First-principles data

compound & method & energy relative to the P4mm phase [meV/atom] \\
\hline
magnesium metagermanate ilmenite & rev-vdW-DF2 & -298.2 \\